First-principles data

Q: What does r2SCAN meta-GGA give for AuTa5S (F-43m)?
A: The elastic constant C11 is 321 GPa, the elastic constant C12 is 138 GPa and the elastic constant C44 is 76.1 GPa.

Task: estimate the r2SCAN meta-GGA result for monazite-type BiPO4 (P21/c).
Answer: elastic constant C11 216 GPa, elastic constant C12 72.0 GPa, elastic constant C13 64.5 GPa, elastic constant C22 183 GPa, elastic constant C23 79.6 GPa and elastic constant C33 165 GPa

Q: What does r2SCAN meta-GGA give for Au7Al2Sn2 (P-1)?
A: The elastic constant C45 is 1.0 GPa, the elastic constant C46 is 4.9 GPa and the elastic constant C56 is 5.2 GPa.

Q: What does r2SCAN+U give for CrW3(PO4)6 (P1)?
A: The elastic constant C44 is 59.5 GPa, the elastic constant C55 is 55.0 GPa, the elastic constant C66 is 51.1 GPa, the elastic constant C14 is -13.7 GPa, the elastic constant C15 is 10.5 GPa and the elastic constant C16 is -0.7 GPa.

Task: estimate the r2SCAN meta-GGA result for AuCu5 (Cm).
Answer: elastic constant C44 55.5 GPa, elastic constant C55 55.8 GPa, elastic constant C66 52.2 GPa, elastic constant C15 -33.8 GPa, elastic constant C25 15.3 GPa and elastic constant C35 13.1 GPa

Q: What does r2SCAN meta-GGA give for Ta4C3N (Pm-3m)?
A: The elastic constant C11 is 755 GPa, the elastic constant C12 is 139 GPa and the elastic constant C44 is 166 GPa.

Q: What does r2SCAN meta-GGA give for TiSnO4 (Cmmm)?
A: The elastic constant C11 is 470 GPa, the elastic constant C12 is 12.0 GPa, the elastic constant C13 is 167 GPa, the elastic constant C22 is 439 GPa, the elastic constant C23 is 141 GPa and the elastic constant C33 is 472 GPa.

Q: What does r2SCAN meta-GGA give for Pd4Hf3P3 (Pnma)?
A: The elastic constant C44 is 88.9 GPa, the elastic constant C55 is 66.0 GPa and the elastic constant C66 is 97.6 GPa.